Simulation summary

trigonal Pd3H2 (P-3m1) (face: (0 0 1)) was studied in DFT-r2SCAN, where its Wulff-shape surface energy Σγ_hkl A_hkl/ΣA_hkl equals 0.89 J m⁻², its percentage of total facet area from the dominant form in the equilibrium morphology equals 51 %, its flatness of the equilibrium crystal habit equals 1.56, its crystal elongation from the Wulff construction equals 1, its particle sphericity from the Wulff construction equals 0.87 and its formation energy of a 5-nanometer particle equals 0.033 eV/atom.
hexagonal Cu2TiSn (P63/mmc) was studied in DFT-r2SCAN, where its net spin moment equals 0.0 μB/atom.
monoclinic RhPdSb2 (P21/m) was studied in BEEF-vdW, where its density ρ equals 9.18 g/cm3 and its DOS at EF equals 0.50 per eV per atom.
Within r2SCAN+rVV10, the (101) surface of orthorhombic ThN2H2 (Pnma) is found to have a surface energy per unit area of 0.7 J m⁻².
B1 hafnium monocarbide was studied in DFT-r2SCAN, where its density ρ equals 12.66 g/cm3, its E_coh equals 8.07 eV/atom and its DOS at EF equals 0.12 per eV per atom. In experiments on it, the density is 12.7 g/cm³ (cubic) and the cohesive energy is 380 kcal/mol.
rhombohedral PbI2 (lead(II) iodide) (R3m) was studied in r2SCAN+rVV10, where its net spin moment equals 0.0 μB/atom.
Within DFT-r2SCAN, hexagonal Pr4Zn2P2O5 (P63mc) (remark: 4f moments left out) is found to have a net spin moment of 0.0 μB/atom.
Within VASP (r2SCAN) with the Fermi model, Si:P (60 nm, 5.3×10²⁰ cm⁻³) on Si:In (1×10¹⁸ cm⁻³) annealed for 0.001 s at 1215 °C is found to have a drive-in distance of 5.51 nm, a R_sheet of 86.1 Ω/sq, a doping profile steepness at the junction of 0.613 nm/decade and an electrically active surface concentration of 29.9 10¹⁹ cm⁻³.
Within DFT-r2SCAN, rhombohedral Ni4Al3Si5 (R3m) is found to have a formation energy of -0.5 eV/atom.
Within DFT-r2SCAN, the (112) surface of monoclinic Ni2IrZn2 (C2/m) is found to have a molecular CH4 adsorption energy (DFT, r2SCAN) of -0.06 eV.
Within DFT-HSE06, β-lithium aluminium hydride is found to have a theoretical Eg^dir of 5.02 eV.
sodium-doped SnSe with a dopant concentration of 10^18.1 cm⁻³, annealed at 350 °C after growth at 500 °C, an anion share of 1 and a hydrogen partial pressure of 10^−4 bar was studied in VASP (PBEsol with hybrid band edges) (remark: in holes, at the solubility limit), where its log₁₀ of the upper limit on doping in cm⁻³ equals 20.05.
The (001) surface of orthorhombic LuHfPt2 (Pmmn) was studied in r2SCAN+rVV10, where its surface energy per unit area equals 1.5 J m⁻².
Within VASP (PBEsol), arsenic-doped MoSe2 with a dopant concentration of 10^15.8 cm⁻³, grown at 1100 °C and anion share 0.4 is found to have a log10 of the free hole concentration p in cm⁻³ of 15.79 and a dopant chemical potential relative to saturation of -1.30 eV.
Within r2SCAN+rVV10, tetragonal LaRuGe3 (I4mm) is found to have a density ρ of 7.71 g/cm3, an E_compound − E_competing phases of -39 meV atom⁻¹, an E_coh of 5.30 eV/atom and a DOS at EF of 0.38 per eV per atom.
orthorhombic Ca2DySi3 (Pnma) was studied in DFT-r2SCAN (remark: 4f moments left out), where its net spin moment equals 0.0 μB/atom.
trigonal MoNi2P3 (P-3m1) was studied in DFT-r2SCAN, where its formation energy equals -0.6 eV/atom.
Within DFT-r2SCAN, tetragonal K2SrCl4 (I-42d) is found to have a formation energy of -2.5 eV/atom.
Within r2SCAN+rVV10, V3AlH (Pm-3m) is found to have a formation energy of -0.3 eV/atom.
Within DFT-PBEsol, platinum on a film of 2 ZnS atomic layers on (110)-oriented GaP is found to have a log10 DOS at mid-gap of 13.34 per eV and cm² and an interfacial separation energy of 1.17 J m⁻².
Within DFT-HSE06, rhombohedral TlGaO2 (R32) is found to have a theoretical energy gap of 3.3 eV.
hexagonal CsCaAs (P63/mmc) was studied in r2SCAN+rVV10, where its V/N equals 39 Å^3/atom.
cubic ThAu2Pb (Fm-3m) was studied in DFT-PBE, where its theoretical energy gap equals 0.0 eV.
Within DFT-PBE, the (112) surface of tetragonal Sc3Zr (I4/mmm) is found to have a work function Φ of 3.8 eV.